[DFT-r2SCAN] tetragonal Ti₂WPt (space group P4/mmm, no. 123): abs. cross section per particle volume (small sphere in water, 400–700 nm) = 14 μm²/μm³, abs. cross section per particle volume (small sphere in water, 700–1350 nm) = 3.3 μm²/μm³
[r²SCAN+U] monoclinic Ni₂Pt₃O₈ (space group C2/m, no. 12): stiffness coefficient c44 = 80.4 GPa, stiffness coefficient c55 = 61.9 GPa, stiffness coefficient c66 = 37.4 GPa, stiffness coefficient c15 = 25.4 GPa, stiffness coefficient c25 = -2.8 GPa, stiffness coefficient c35 = 20.7 GPa
[DFT-r2SCAN] rhombohedral CuInS₂ (copper indium sulfide) (space group R3m, no. 160): non-SOC r2SCAN band gap = 0.42 eV; vs experiment: CuInS2 (chalcopyrite, I-42d): band gap 1.55 eV
[DFT-r2SCAN] LaCu2Zn4 (space group I4/mmm): ΔHf = -0.21 eV per atom
[DFT-HSE06] tetragonal IrPt₆Cu (space group I4/mmm, no. 139): computed band gap Eg = 0.00 eV
[DFT-r2SCAN] cubic ordered Nb₃Ga₀.₅Al₀.₅ (space group Pm3̄, no. 200): plasma frequency = 4.27 eV, rms Fermi velocity ⟨v_F²⟩^(1/2) = 2.88 ×10⁵ m/s, ρ·λ = 8.45 ×10⁻¹⁶ Ω m²
[DFT-r2SCAN] orthorhombic CaLaCuSi₃ (space group Fmmm, no. 69): density of states at the Fermi level = 0.42 per eV per atom
[DFT-r2SCAN] NiAs-type CrSb (space group P63/mmc): density of states at the Fermi level = 0.41 per eV per atom